Calculated properties

[BEEF-vdW] Ru4Ca3Ge4 in I-43m, no. 217, silicon at the germanium position, 1 in 12: density of states within about 0.4 eV of the Fermi energy = 0.525 states/eV per atom
[r2SCAN meta-GGA] (110) chalcopyrite-ordered Ga2AsSb surface, 8.4 Å film: electron affinity (EA) = 3.9 eV
[r2SCAN meta-GGA] (10-10) Mo2W3Nb4 surface in P-3m1, no. 164, 11.7 Å film: surface energy per unit area = 3.2 J m-2
[r2SCAN meta-GGA] Rh4TiMg3 in P4/mmm, no. 123, palladium at the rhodium position, 1 in 16: density of states within about 0.4 eV of the Fermi energy = 0.355 states/eV per atom
[HSE06 hybrid DFT] (110) Fr2Se surface in Fm-3m, no. 225, 11.9 Å film: calculated Eg (direct) = 1.948 eV
[DFT (PBEsol)] BiIn3Ba, (100) slab, about 7 Å thick, with Pb for the outermost In: average nearest-neighbour interatomic distance = 3.143 angstrom, thickness between the outermost atoms = 5.399 angstrom, nearest-neighbor distance between a substituted site and the rest of the film = 3.025 angstrom
[DFT-LDA] GaCuU in P63/mmc, no. 194 (remark: doubtful: it includes the strain energy of another functional's geometry): formation enthalpy = 0.0 eV/atom
[optB88-vdW] (110) Mn2NbHf surface in Fm-3m, no. 225, 6.5 Å film: total magnetic moment per atom = 0.6 μB per atom
[r²SCAN+SOC] La2Pd3Zn4Al in P-4m2: density of states within about 0.4 eV of the Fermi energy = 0.529 states/eV per atom
[DFT (PBEsol)] BiIrSb in P21/c, no. 14: formation enthalpy = -0.2 eV/atom
[WC] GaIn2Ag3Au3Y3 in Imm2, no. 44 (remark: doubtful: it includes the strain energy of another functional's geometry): energy of mixing ΔE_mix (reference states: YAuAgIn and YAuAgGa, both in space group F-43m) = -0.327 meV/atom
[LAK] Ta2O5 in Pbam, neutral O vacancy (site 3 of 3), 28-atom cell, O-rich (remark: doubtful: it includes the strain energy of another functional's geometry): defect formation enthalpy ΔHf = 6.4 eV
[vdW-DF3-opt2] (0001) In2Hf6N surface in P-3m1, no. 164, 10.2 Å film (remark: doubtful: it includes the strain energy of another functional's geometry): surface energy per unit area = 2.0 J m-2
[DFT (PBEsol)] Co7Rh3 in Amm2, no. 38: unit-cell edge length a = 4.076 angstrom, b-axis length = 12.80 angstrom, c = 4.418 angstrom, density = 10.39 g cm⁻³, average nearest-neighbour interatomic distance = 2.490 angstrom, minimum interatomic distance = 2.466 angstrom
[MS-B86bl] (100) RbO2F2 surface in C2/m, no. 12, 10.0 Å film: electron work function = 5.8 eV
[DFT (PBEsol)] Al2GaZr in I4/mmm, no. 139, zinc at the gallium position, 1 in 9: density of states within about 0.4 eV of the Fermi energy = 0.358 states/eV per atom
[r2SCAN meta-GGA] Al3Cu2Ti5 in P-1, no. 2: density of states within about 0.4 eV of the Fermi energy = 0.854 states/eV per atom
[DFT-LDA] Rh2Ir, (001) slab, about 11 Å thick, with Pt for the outermost Ir: electron work function = 5.5 eV
[r²SCAN+SOC] In3AsSSe2 in Pmn21, no. 31, antimony at the arsenic position, 1 in 4 (remark: doubtful: it includes the strain energy of another functional's geometry): energy of substitution = 0.6 eV
[HISS] (010) Zr2YCa3N6 surface in C2/m, no. 12, 5.0 Å film: calculated Eg = 0.0 eV
[DFT-LDA] 2H-WTe2 in P63/mmc, sheet, 3 layers: ionisation energy = 4.9 eV
[r2SCAN meta-GGA] GaIn2P3 in Pmm2, no. 25: unit-cell edge length a = 4.059 angstrom, b-axis length = 12.20 angstrom, c = 5.762 angstrom
[r2SCAN meta-GGA] AgTaSeS2 in Cmcm: average distance from Se to its 4 nearest neighbors = 2.575 angstrom
[optB86b-vdW] Al7P2As3Sb2 in R3m, neutral As vacancy (site 3 of 3), 56-atom cell (remark: doubtful: the moment doesn't fit the electron count, so bands are partly filled on this k-mesh): total magnetization of the cell = 0.758 Bohr magnetons, highest spin moment of any atom = 0.030 Bohr magnetons
[GW (G0W0 from PBE)] H2Cd2O3 in P-3m1, no. 164: calculated Eg (direct) = 1.777 eV
[HSE06 hybrid DFT] scandium orthoarsenate (ScAsO4) in P21/c, no. 14: median energy of optical excitations = 10.50 eV
[optB86b-vdW] Sc2CaSiN4 in Cmcm, no. 63, neutral vacancy on the nitrogen sublattice (next to 4 Sc), 48-atom cell, from the pure elements (remark: doubtful: it includes the strain energy of another functional's geometry): defect formation enthalpy ΔHf = 4.2 eV
[PET-OMat-S (machine-learned potential)] NiCuPd8Fe in Cm, no. 8: volume per atom = 14 Å³/atom
[PET-OMAD-S (machine-learned potential)] Rh3Sn in Pm-3m: volume per atom = 15 Å³/atom
[HSE06 hybrid DFT] Cd6K3Rb3AsP5 in P31m, no. 157: energy of mixing ΔE_mix (reference states: RbKCd2P2 and RbKCd2As2, both in space group P-3m1) = 0.731 meV/atom
[vdW-DF] Ag3RbSe2 in P-3m1, no. 164 (remark: doubtful: it relaxed to a cell whose proportions differ from the given one's by over 8%): mh* (harmonic average over directions) = 0.679 m_0, polycrystalline shear modulus in the Voigt-Reuss-Hill approximation = 9.18 GPa, VRH Young's modulus = 23.28 GPa, C11 = 32.06 GPa, C12 = 14.77 GPa, C13 = 12.49 GPa
[r2SCAN meta-GGA] Cs2N3Cl in P4/mbm, no. 127: formation enthalpy = -0.9 eV/atom